Within DFT-LDA, Mn2Ga3 (P4/m) (spins ferromagnetic) is found to have a total magnetic moment per atom of 0.90 μB/atom.

TiCrIr₆ (P6̄m2, No. 187) was studied in TPSS (remark: doubtful: it includes the strain energy of another functional's geometry), where its ΔE_f equals -0.45 eV/atom.

Within QSGW, H2Zn2O3 (P-3m1) is found to have a calculated energy band gap of 4.99 eV.

TiMoTaC₃ (P3m1, No. 156) was studied in DFT-LDA, where its electronic density of states near the Fermi level (within about 0.2 eV) equals 0.406 states/eV per atom.